Calculated properties

compound  symmetry  case  theory  calculated bandgap energy [eV]  experiment
palladium nickel germanide (Pd2NiGe4)  R-3m  -  HSE06  0.00  -
BiClSe  P6_3mc  at the lattice parameters of BiSeBr  SCAN+rVV10  1.55  -
VGaF6  R-3  on the lattice of NiGaF6  WC  0.17  -
MgCN2  R-3m  +2% biaxial strain in the (0001) plane  HSE06  5.22  -
AgAsCu2Te4  Pmn2_1  -  r2SCAN  0.00  -
La-In-Ga-Al compound La2InGa3Al4  Amm2  uniaxial [001] strain of +1.6%  PBEsol  0.00  -
Li3Nb2VCo3Al3  Imm2  -  revPBE0  1.55  -
cobalt vanadium sulfide (CoV2S6)  C2/m  -  HISS  0.00  -
La-Y-Co compound LaYCo  Immm  under an applied pressure of 8 GPa  LDA  0.00  -
indium gallium aluminum nitride (InGaAl2N4)  R-3m  -  HSE06  3.39  -
ordered AlP0.5Sb0.5  R3m  uniaxial [0001] strain of +1.5%  mBJ  1.01  -
Zn-Al compound Zn3Al  Pm-3m  -  HSE12s  0.00  -
AuSn2In  I4/mmm  -  LDA (VWN)  0.00  -
tantalum oxide (Ta2O5)  Pmmn  -  optB88-vdW  2.20  Ta2O5 (phase not stated): band gap 4.0 eV (approximate)
Zr-Ru-Pd compound Zr2RuPd  Fm-3m  -  HSE06  0.00  -
Pt-Mg-Ga compound Pt2MgGa  P4/mmm  -  WC  0.00  -
magnesium silver telluride (MgAgTe2)  Amm2  -  PBEsol  0.00  -
BrGeI2In  Cm  -  HSE06  2.16  -
calcite CCaO3  -  +2.25% biaxial strain in (10-10), no Poisson relaxation  HSE06  6.98  -
hafnium tungsten zirconium carbide (HfWZr2C4)  Pmmm  -  r2SCAN  0.00  -
AsBi2Mg2P  C2  -  HSE06  0.76  -
Ir5Al4Ge  P4/mmm  -1% uniaxial strain along [110]  HSE06  0.00  -
Ti-Ru-Al compound TiRu2Al3  P4/mmm  -  HISS  0.00  -
cesium indium bromide (CsInBr2)  R-3m  +2.25% biaxial strain in (0001), no Poisson relaxation  HSE06  3.49  -
MgGaTlSe2Te2  C2  +3% shear strain between [001] and [010]  r2SCANh  1.30  -
B2PAs  P-4m2  at 8 GPa  HSE06  1.74  -
platinum boride (Pt2B)  I4/mcm  at the lattice parameters of Co2B  PBEsol+SOC  0.00  -
Al2AsIn2N3  Cmm2  under an applied pressure of 1.5 GPa  MS2  0.00  -
Hf-Ta-Ir compound HfTaIr2  Pm  -  WC  0.00  -
C2MgO6Sr  R-3  -  LDA  4.85  -
W-Pt-Ni compound WPt2Ni  I4/mmm  at the lattice parameters of WRu2Ni  AM05  0.00  -
Y3Sc3RhSi2  P-62m  -  HSE12  0.00  -